Calculated properties

| formula | symmetry | theory | remark | magnetic moment [Bohr magnetons per atom] |
|---|---|---|---|---|
| La7Sr20O26 | Fm-3m | r2SCAN | - | 0.00 |
| CdTi3O7 | Cc | HSE06 | - | 0.00 |
| CaDyTe2 | P4/mmm | r2SCAN | 4f moments left out | 0.00 |
| GaGeAsSe | P63mc | r2SCAN+rVV10 | - | 0.00 |